First-principles data

- Ir(111), with a quarter layer of O in fcc hollows (2×2), C atom (in C2H5Zn; bonded to 3 H and C) of reacted ZnEt2 (split into C2H5Zn (on Ir) and C2H5 (on Ir)), coverage 0.98 per nm²: r2SCAN ΔSCF on r2SCAN+rVV10 geometries (remark: not checked against measurements; other products may be lower) C 1s CLS (reference: C bonded to 3 H and C in gas-phase Et2Zn, work function φ of the adsorbate-free surface added) -1.06 eV, initial-state part of the C 1s shift (relative to C bonded to 3 H and C in gaseous ZnEt2, after adding the adsorbate-free surface's work function) 0.72 eV, final-state (screening) part of the C 1s shift (relative to C bonded to 3 H and C in gaseous ZnEt2, after adding the adsorbate-free surface's work function) -1.78 eV
- pristine p(2×2)-reconstructed Si(100) with buckled dimers, C atom (in C6H7; bonded to H and 2 C; one of 4 alike) of reacted Pt(MeCp)Me3 (split into C8H13Pt (on Si) and CH3 (on Si)), θ = 0.85 nm⁻²: r2SCAN ΔSCF on r2SCAN+rVV10 geometries (remark: not checked against measurements; other products may be lower; less sure, as electrons probably drifted into a level that the hole pulls down) core-level C 1s binding-energy shift (relative to C bonded to H, 2 C and Pt in gaseous Pt(MeCp)Me3, 1.43, 1.43 and 2.33 Å from its heavy neighbours) -0.61 eV, final-state (screening) part of the C 1s shift (relative to C bonded to H, 2 C and Pt in gaseous Pt(MeCp)Me3, 1.43, 1.43 and 2.33 Å from its heavy neighbours) -1.62 eV